DFT results

InGa3N4 (P-43m) by GGA-PBE => D_calc 6.175 g cm⁻³, mean NN distance 2.008 Å, unit-cell edge length a 4.675 Å, average distance d_avg from Ga to the 4 nearest atoms 1.989 Å, average distance d_avg from In to the 4 nearest atoms 2.139 Å
Y₃AlN₄ (R3̄m), (112̄0) surface plane, 8.3 Å thin film by r²SCAN => γ_surf 2.1 J m⁻²